Computed values

(2×1) Si(100) with H on every dimer atom, one each, etch step H2O2(g) → H2O (near the surface, with no covalent bond to it) + O (on its neighbour Si and a further Si), with the surface's Si-Si parted (the first reaction of H2O2 near the Si-Si back bond of (*Ge)(*Si)(*SiH)SiH; Ge in place of one of the site's Si neighbours), 1.18 nm² cell
functional: HSE06-D3(BJ)//r2SCAN+rVV10 with a ωB97M-V cluster correction
remark: not checked against measurements
initial-state adsorption energy E_ads (negative values indicate binding): -0.25 eV
ΔE_rxn (separated reactants → product): -5.04 eV

α-cristobalite SiO2(101) with 4.9 Q3 silanols (single Si-OH) per nm², reaction O-SiHCl2* + NH3 → O-SiHCl(NH2)* + HCl (co-reactant's ligand exchange; following O-H* + SiHCl3 → O-SiHCl2* + HCl; the grafted Si is bonded to one O of the surface), 1.63 nm² cell
functional: ωB97M-V//r2SCAN+rVV10
remark: not checked against measurements
binding energy before reaction (negative if bound): -0.67 eV
ΔE_rxn from the separated reactants to the separated products: 0.19 eV
reaction energy from separated reactants to separated products, best site found: 0.05 eV
product-complex energy relative to the separated reactants (products adsorbed, not yet desorbed): -0.24 eV
product desorption energy: 0.43 eV